DD-r²SCAN predicts that Sn on Hf's site next to Ta on Hf's site in monoclinic HfO2 (P21/c) (net spin 0 μB at charge +1 and 1 μB at charge 0, in a metastable form at charge 0) (remark: one charge is never the lowest (negative U); such values missed their lab check) has an emission linewidth at 0 K for electron capture by the +1 charge state of 0.51 eV.
HISS gives a vacant O site in theta-aluminium oxide (O site with Al coordination number 3 and average bond distance 1.79 Å, supercell moment 1 μB for charge +1, 0 μB for charge 0, metastable atomic arrangement for charge +1) (remark: one charge is never the lowest (negative U); such values missed their lab check) an emission linewidth at 0 K for electron capture by the +1 charge state of 0.75 eV and an emission FWHM at 0 K for hole capture in charge state 0 of 0.74 eV.
DFT-r2SCAN gives the complex formed by a Ge substitutional on Si and a Mg substitutional on Si in 4H-carborundum (#186) (Si_h–Si_k site pair, M(q = +1) = 3 μ_B, M(q = 0) = 2 μ_B) (remark: the pair isn't bound at some charges; such values missed their lab check) an emission linewidth at 0 K for electron capture by the +1 charge state of 0.28 eV.
DFT-r2SCAN predicts that an As substitutional on O in monoclinic zirconium oxide (O sublattice position coordinated by 3 Zr atoms, mean separation 2.09 Å, total spin magnetization 1 μB (charge state +2), 0 μB (charge state +1)) (remark: it has rearranged away from the named sites; one charge is never the lowest (negative U); the host also self-traps holes; such values missed their lab check) has an emission FWHM at 0 K for hole capture in charge state +1 of 0.42 eV.